NbCoSn (space group F-43m) by HSE06 with spin-orbit coupling -> excess of the least direct gap over the band gap by HSE06 with spin-orbit coupling 0.12 eV, narrowing of HSE06's band gap by spin-orbit coupling 0.03 eV